Formula; System; Theory; Remark; Length of the shortest ruthenium–ruthenium bond [Å]; d_max(Ru–Ru) [Å]; Ru–C bond length to the adsorbate [Å]
pristine Ru(0001); "surface Ru atom (bonded to 9 Ru, and to C of the adsorbate; 0.1 Å above the adsorbate-free surface's top heavy atom) beside the adsorbed product of the step Ni(CO)4 → Ni(CO)3* + CO*, areal coverage of 0.99 per square nanometer"; r2SCAN+rVV10; the product may have lower forms; 2.69; 2.72; 1.88